{"compound": "rhombohedral scandium aluminum gallium oxide ScAl2GaO6", "space_group": "R3", "method": "GGA-PBEsol", "electron effective mass [electron masses]": 0.44}
{"compound": "trigonal KNaTeBr6", "space_group": "P312", "method": "r2SCAN+rVV10", "electron effective mass [electron masses]": 1.20}
{"compound": "monoclinic Bi4Sb2Se9", "space_group": "C2/m", "method": "N12", "electron effective mass [electron masses]": 0.15}
{"compound": "tetragonal lithium silver aluminum sulfide LiAgAl2S4", "space_group": "I-4", "method": "r²SCAN", "electron effective mass [electron masses]": 0.30}
{"compound": "trigonal LaAuAsH", "space_group": "P3m1", "method": "r²SCAN", "electron effective mass [electron masses]": 0.64}
{"compound": "MgHg2ZnTe4", "space_group": "R3m", "method": "r2SCAN+D4", "electron effective mass [electron masses]": 0.04}
{"compound": "tetragonal Zn4SSeTe2", "space_group": "I-42m", "method": "r²SCAN", "electron effective mass [electron masses]": 0.14}
{"compound": "monoclinic calcium yttrium copper telluride CaYCuTe3", "space_group": "P21/m", "method": "GGA-PBEsol", "remark": "doubtful: the gap is so narrow that the bands may be inverted", "electron effective mass [electron masses]": 0.35}
{"compound": "monoclinic SrBiO2Cl", "space_group": "P21/m", "method": "DFT-LDA", "electron effective mass [electron masses]": 0.87}
{"compound": "BiSb2GaSe6", "space_group": "Cm", "method": "BEEF-vdW", "electron effective mass [electron masses]": 0.31}
{"compound": "AgInSO", "space_group": "P2/m", "method": "HSE", "electron effective mass [electron masses]": 0.22}
{"compound": "hexagonal rubidium yttrium thallium sulfide RbY2TlS4", "space_group": "P-6m2", "method": "GGA-PBEsol", "electron effective mass [electron masses]": 0.77}
{"compound": "monoclinic Al8As3PSb4", "space_group": "C2", "method": "HSE", "remark": "doubtful", "electron effective mass [electron masses]": 0.33}
{"compound": "monoclinic ZnIn2Se3S", "space_group": "Cm", "method": "HSE", "electron effective mass [electron masses]": 0.16}
{"compound": "trigonal InAl3P2Sb2", "space_group": "P3m1", "method": "DFT-LDA", "remark": "doubtful: the gap is so narrow that the bands may be inverted", "electron effective mass [electron masses]": 0.20}
{"compound": "orthorhombic SrAl2S2Se2", "space_group": "Cccm", "method": "GGA-PBEsol", "electron effective mass [electron masses]": 0.25}
{"compound": "monoclinic Ba2CN2Br2", "space_group": "C2/m", "method": "r2SCAN+SOC", "electron effective mass [electron masses]": 0.44}
{"compound": "Zn6TeSe5", "space_group": "C2", "method": "r²SCAN", "electron effective mass [electron masses]": 0.10}
{"compound": "monoclinic copper zirconium selenide Cu2ZrSe3", "space_group": "P21/m", "method": "mBEEF", "electron effective mass [electron masses]": 0.61}
{"compound": "hexagonal calcium mercury oxide CaHgO2", "space_group": "P63/mmc", "method": "r²SCAN", "electron effective mass [electron masses]": 0.59}
{"compound": "Cd2TaNbO7", "space_group": "Cm", "method": "r2SCAN-L", "electron effective mass [electron masses]": 0.73}
{"compound": "Ca3Hf2TiIr3Ga3", "space_group": "Imm2", "method": "r²SCAN", "electron effective mass [electron masses]": 0.93}
{"compound": "Ca4GeTe3S2", "space_group": "P1", "method": "TPSS", "remark": "doubtful", "electron effective mass [electron masses]": 0.46}
{"compound": "monoclinic Fr2SbAs2", "space_group": "C2/m", "method": "LAK", "electron effective mass [electron masses]": 0.48}